Computed values

4H-carborundum [P63mc], Mo_Si defect, 4H polytype, charge -1, spin 3/2, on the quasi-cubic site of Si, about Cs symmetry, nucleus: C with 3 Si at 1.85 Å and 1 Mo at 2.09 Å, 2.09 Å from the atom with the most spin | HSE06 | ¹³C Fermi contact term a: -11.7 MHz | anisotropic ¹³C HFC A_aniso (A∥ = A_iso + 2A_aniso): 0.57 MHz | net unpaired spin inside the atomic Voronoi polyhedron: 0.060 electrons | l = 0 projected spin population in the atom's PAW sphere: -0.005 electrons | net p-electron spin within the atom's projector augmented-wave sphere: -0.013 electrons